Crystal, Symmetry, System, Functional, Remark, Result
β-phase Si3N4(0001) at coverages of 6.0 NH2 nm⁻² and 6.0 NH nm⁻², -, "reaction N-H* + N-AlMe(OiPr)* → (N)2Al(OiPr)* + CH4 (later ligand exchange; following N-H* + AlMe2(OiPr) → N-AlMe(OiPr)* + CH4; the grafted Al is bonded to one N and two NH2 of the surface), A_cell = 1.50 nm²", HSE06-D3(BJ)//r2SCAN+rVV10, r2SCAN+rVV10 missed its lab check on barriers; a higher saddle may lie on the way; other bonds change too, "Ea 1.03 eV; activation barrier for the reverse reaction, starting from the adsorbed products 1.16 eV"
wurtzite gallium nitride, #186, "Zn atom occupying a Ga lattice site neighboring a Mn atom occupying a Ga lattice site, ground-state structure at each charge state q", DFT (r2SCAN), not checked against measurements, "minimum eigenvalue of the elastic dipole tensor P(q = +1), electron chemical potential at the VBM (positive for a defect that expands the host) -1.8 eV; intermediate principal value of the elastic dipole tensor (positive = expansive) for charge state +1, Fermi level at the VBM 1.3 eV; P1 in the +1 charge state for EF = Ev (elastic dipole principal values ordered P1 ≥ P2 ≥ P3, positive for dilatation of the crystal) 1.3 eV"
Ti2AlC, P63/mmc, "He migration by the interstitial mechanism, at the highest saddle for diffusion in three dimensions, He next to 2 Ti and 2 C", DFT (r2SCAN), -, minimum He-Ti distance 1.64 angstrom; minimum He-C distance 1.76 angstrom; distance from He to the nearest ideal Ti lattice site 1.45 angstrom; site-to-site distance d for the He jump 6.86 angstrom
otherwise H-terminated Si(111), -, "band of the antisymmetric Si-H stretch of SiH2 bonded to Cl and Si (one mode per cell) at the reacting site after the step SiH2Cl2(g) → SiH2Cl* + Cl* (at two neighbouring top atoms (bare Si and bare Si)), 1.2 nm² per periodic cell", rev-vdW-DF2, the product may have lower forms, average length of the stretching bonds 1.494 angstrom
"the aqueous conversion of [Ta(HPO4)(H2PO4)(OH)3]⁻ (octahedral, singlet, ligand bound by 3 phosphoryl O, protonated at phosphoryl O ×3) to [Ta(H2PO4)2(OH)4]⁻ (octahedral, singlet, ligand bound by 2 phosphoryl O, protonated at phosphoryl O ×4)", -, "balanced by liquid water; ligand, in any protonation state: phosphate", ωB97M-V/SMD//B3LYP-D4 with 12 explicit outer waters and a learned potential's vibrations, not checked against measurements; unsure by about 10 kJ/mol, ΔG° at 25 °C 18.0 kJ/mol
reaction Ir(MeCp)(cod)* → Ir(MeCp)* + cod* on Ir(211) precovered with 7.7 O per nm², -, "1.82 nm² cell, cod: 1,5-cyclooctadiene", RPBE//rev-vdW-DF2, DFT didn't follow the whole path, transition-state energy referenced to the vapor-phase reactant 0.53 eV
wurtzite aluminum nitride, -, "Zn atom occupying an Al lattice site neighboring a Mg atom occupying an Al lattice site, charge -1, spin 1/2, about Cs symmetry, nucleus: N with 4 Al at 1.88 to 1.90 Å, 2.95 Å from the atom with the most spin, mean of 2 alike", DD-PBE0 on HSE06 geometries, "the sign means little, as η is near 1", ¹⁴N nuclear quadrupole coupling constant 0.10 MHz
"oxygen vacancy in amorphous mixed In–Ga oxide, metal ratio In:Ga = 2:1", -, independent structural model 4 with 180 atoms, DD-PBE0 + transition-state theory with r2SCAN prefactors, a learned potential made the glass; not checked against measurements, "log10 of the diffusion pre-exponential factor D0 in cm²/s, charge state +2, 100 to 400 °C -1.3"
bare Mo(110) slab, -, "C atom (bonded to H and 2 C, and to Mo of the surface; C-C 1.49 Å, C-surface Mo 2.09 Å; one of 2 alike) of intact adsorbed Mo(C6H6)2, adsorbate coverage of 0.89 per nm²", r2SCAN+rVV10, "partly dissociated, with a bond stretched by over 18%", length of the C–H bond 1.09 angstrom; vertical offset Δz from the highest non-H atom of the pre-adsorption surface 2.0 angstrom
4H-silicon carbide, -, "O interstitial defect neighboring a Ti atom occupying a Si lattice site, 4H polytype, quasi-cubic silicon site, -1 charge state, spin-1/2, approximately Cs symmetry", r2SCAN on HSE06 geometries, this charge is never the stable one; sensitive to the k-mesh, summed spin population Σρ(C) 0.20 electrons; summed spin population Σρ(O) 0.01 electrons; summed spin population Σρ(Si) 0.39 electrons; summed spin population Σρ(Ti) 0.41 electrons
bare W(100), -, "one impact of a neutral 25 eV He atom, incident along the normal, on a line that passes 0.90 Å from W at the top and 1.31 Å from W 1.5 Å below the top, slab at 0 K, at the moment of the greatest force on the projectile", r2SCAN molecular dynamics, "one trajectory, not a mean", "projectile force F_proj 72.0 eV/Å; rNN(projectile–W) 1.06 angstrom; depth of the projectile relative to the highest host atom (positive below, negative above) 1.00 angstrom; E_kin of the projectile 1.54 eV"
hexagonal Co (cobalt), #194, "self-supporting film (orientation (10-10), thickness 1.7 nm), atomic layers: 16, termination: Co (both surfaces), as-cut outer layer spacing: 0.71 Å", RPBE on rescaled PBEsol geometries, not checked against measurements, E − E_bulk per atom at 0 K 0.159 eV/atom; effective surface energy γ_eff at 0 K (excess energy per nominal area) 2.00 J/m2